Calculated properties

- initially bare Al(111), then modified (added F: 7.3 per nm²), recoil ejection of F from the surface, kick along the outward normal to the F atom, which has 1 F-Al bond to the surface and is outermost, 0.83 nm² cell at 0 K: r2SCAN molecular dynamics (remark: not checked against measurements) estimated final outward KE of ejected F following a recoil of 8.233 eV 0.07 eV, estimated final outward KE of ejected F following a recoil of 10.11 eV 2.42 eV
- initially adsorbate-free Mo(100) slab with F added at an areal density of 2.5 nm⁻², recoil ejection of F from the surface, topmost F, bonded to 2 Mo atoms of the slab, initial velocity along the outward normal, 0.79 nm² supercell, T = 0 K: r2SCAN molecular dynamics (remark: not checked against measurements; the fragment may still share charge with the slab where its flight was stopped) estimated final outward KE of ejected F following a recoil of 5.9 eV 0.18 eV